| crystal | symmetry | system | method | result |
|---|---|---|---|---|
| Ti2Ta3NbMo10 intermetallic | Pmmm | - | r²SCAN | calculated density 10.85 g/cm^3; average nearest-neighbor distance ⟨dNN⟩ 2.758 angstrom; lattice parameter a 6.369 angstrom; b 6.374 angstrom; lattice constant c 6.375 angstrom; mean separation ⟨d⟩ between tantalum and its 8 closest neighbors 2.760 angstrom |
| Y8As4P3S | R-3m | - | r²SCAN | lattice parameter a 8.109 angstrom; lattice constant c 19.86 angstrom |
| Ba4Mg4Bi2SbAsH4 | Pm | - | r²SCAN | polycrystalline shear wave velocity 2.117 km s⁻¹; θD^el 236.5 K |
| PdAu2Ag5 intermetallic | Pbam | substitutional Ni impurity at the Ag site (NiAg) (site 1 of 3), 10% Ni | LAK | N(E) within ~0.4 eV of EF 0.397 states/eV per atom |
| Ca3CuN2O | P4/mmm | (110) surface, 12.3 Å film | HSE | computed band-gap energy 0.0 eV |
| InAl4PAs4 | Cm | (010) face, 8.1 Å film | LAK | ionisation energy 5.7 eV |
| B33 HfPt | Cmcm | neutral Pt-on-Hf antisite, 24-atom cell | r²SCAN | N(E) within ~0.4 eV of EF 0.494 states/eV per atom |
| ordered GeS1.5Se0.5 | - | 2D sheet | TASK | ionisation energy 6.2 eV |